## orthorhombic CaZnSnSe₄ (space group Ama2), temperature: 300, mass of: Ca, mass: 87.6
Boltzmann equation in PET-MAD, on a structure that the potential relaxed and DFT didn't, with Ca's mass set to 87.6 results
average lattice thermal conductivity at 300 K from the Boltzmann transport equation (machine-learned potential, mass of one element changed): 0.81 W/(m K)
largest eigenvalue of the κl tensor at 300 K (Peierls–Boltzmann equation, machine-learned force field, mass of one species rescaled): 1.04 W/(m K)
smallest eigenvalue of κ_lat (MLIP, phonon BTE, T = 300 K, one element's mass altered): 0.64 W/(m K)
lattice thermal conductivity anisotropy ratio κ_max/κ_min at 300 K (BTE, machine-learned potential, one element's mass changed): 1.63
average isotopically pure lattice thermal conductivity at 300 K (BTE, machine-learning potential, atomic mass of one element changed): 0.82 W/(m K)
average fractional linewidth Γ/ω at T = 300 K from the ML-potential phonon BTE with a fictitious mass for one atomic species: 3.38 %

## AlSiSe3 (space group P-31m), temperature: 300, grain: 20, mass of: Al, mass: 115.0
Boltzmann equation in PET-MAD, on a structure that the potential relaxed and DFT didn't, with Al's mass set to 115 results
average lattice thermal conductivity at 300 K from the Boltzmann transport equation (machine-learned potential, mass of one element changed): 3.86 W/(m K)
largest eigenvalue of the κl tensor at 300 K (Peierls–Boltzmann equation, machine-learned force field, mass of one species rescaled): 5.14 W/(m K)
smallest eigenvalue of κ_lat (MLIP, phonon BTE, T = 300 K, one element's mass altered): 1.29 W/(m K)
lattice thermal conductivity anisotropy ratio κ_max/κ_min at 300 K (BTE, machine-learned potential, one element's mass changed): 3.99
average isotopically pure lattice thermal conductivity at 300 K (BTE, machine-learning potential, atomic mass of one element changed): 3.90 W/(m K)
average fractional linewidth Γ/ω at T = 300 K from the ML-potential phonon BTE with a fictitious mass for one atomic species: 1.68 %

## orthorhombic LiMnVO₄ (space group Cmcm), temperature: 300, mass of: Li, mass: 63.5
Boltzmann equation in PET-OMat, on a structure that the potential relaxed and DFT didn't, with Li's mass set to 63.5 results
average lattice thermal conductivity at 300 K from the Boltzmann transport equation (machine-learned potential, mass of one element changed): 2.63 W/(m K)
largest eigenvalue of the κl tensor at 300 K (Peierls–Boltzmann equation, machine-learned force field, mass of one species rescaled): 2.94 W/(m K)
smallest eigenvalue of κ_lat (MLIP, phonon BTE, T = 300 K, one element's mass altered): 2.05 W/(m K)
lattice thermal conductivity anisotropy ratio κ_max/κ_min at 300 K (BTE, machine-learned potential, one element's mass changed): 1.43
average isotopically pure lattice thermal conductivity at 300 K (BTE, machine-learning potential, atomic mass of one element changed): 2.67 W/(m K)
average fractional linewidth Γ/ω at T = 300 K from the ML-potential phonon BTE with a fictitious mass for one atomic species: 5.40 %

## monoclinic Mg₃P₂O₈ (space group P2₁/c), temperature: 300, mass of: Mg, mass: 55.9
Boltzmann equation in PET-MAD, on a structure that the potential relaxed and DFT didn't, with Mg's mass set to 55.9 results
average lattice thermal conductivity at 300 K from the Boltzmann transport equation (machine-learned potential, mass of one element changed): 6.01 W/(m K)
largest eigenvalue of the κl tensor at 300 K (Peierls–Boltzmann equation, machine-learned force field, mass of one species rescaled): 7.14 W/(m K)
smallest eigenvalue of κ_lat (MLIP, phonon BTE, T = 300 K, one element's mass altered): 4.32 W/(m K)
lattice thermal conductivity anisotropy ratio κ_max/κ_min at 300 K (BTE, machine-learned potential, one element's mass changed): 1.65
average isotopically pure lattice thermal conductivity at 300 K (BTE, machine-learning potential, atomic mass of one element changed): 6.10 W/(m K)
average fractional linewidth Γ/ω at T = 300 K from the ML-potential phonon BTE with a fictitious mass for one atomic species: 1.60 %

## orthorhombic CoPt₃O₆ (space group Cmmm), temperature: 300, mass of: Co, mass: 100.0
Boltzmann equation in PET-OMat, on a structure that the potential relaxed and DFT didn't, with Co's mass set to 100 results
remark: without scattering by spins
average lattice thermal conductivity at 300 K from the Boltzmann transport equation (machine-learned potential, mass of one element changed): 30.64 W/(m K)
largest eigenvalue of the κl tensor at 300 K (Peierls–Boltzmann equation, machine-learned force field, mass of one species rescaled): 41.49 W/(m K)
smallest eigenvalue of κ_lat (MLIP, phonon BTE, T = 300 K, one element's mass altered): 22.32 W/(m K)
lattice thermal conductivity anisotropy ratio κ_max/κ_min at 300 K (BTE, machine-learned potential, one element's mass changed): 1.86
average isotopically pure lattice thermal conductivity at 300 K (BTE, machine-learning potential, atomic mass of one element changed): 30.88 W/(m K)
a-axis lattice thermal conductivity at 300 K (BTE, machine-learned potential, atomic mass of one element modified): 28.09 W/(m K)

## triclinic La₃BiO₇ (space group P1̄), temperature: 300, mass of: La, mass: 209.0
Boltzmann equation in PET-MAD, on a structure that the potential relaxed and DFT didn't, with La's mass set to 209 results
average lattice thermal conductivity at 300 K from the Boltzmann transport equation (machine-learned potential, mass of one element changed): 2.65 W/(m K)
largest eigenvalue of the κl tensor at 300 K (Peierls–Boltzmann equation, machine-learned force field, mass of one species rescaled): 2.92 W/(m K)
smallest eigenvalue of κ_lat (MLIP, phonon BTE, T = 300 K, one element's mass altered): 2.32 W/(m K)
lattice thermal conductivity anisotropy ratio κ_max/κ_min at 300 K (BTE, machine-learned potential, one element's mass changed): 1.26
average isotopically pure lattice thermal conductivity at 300 K (BTE, machine-learning potential, atomic mass of one element changed): 2.65 W/(m K)
average fractional linewidth Γ/ω at T = 300 K from the ML-potential phonon BTE with a fictitious mass for one atomic species: 3.14 %